freestanding ZrO2 membrane with (101) faces and 6 cation layers, derived from the tetragonal P42/nmc polymorph, hkl with respect to a = 3.6 Å, b = 3.6 Å, c = 5.2 Å, bare surfaces, 1 Sn on Zr sites per 45 Å² supercell, dopants in cation layer 2 from the surface by r²SCAN+rVV10 (remark: not checked against measurements) → solution energy (taking up rutile SnO2 and giving off monoclinic ZrO2) 0.414 eV per Sn, change on doping in the vacuum-level step (face near the dopants minus far face) 0.02 eV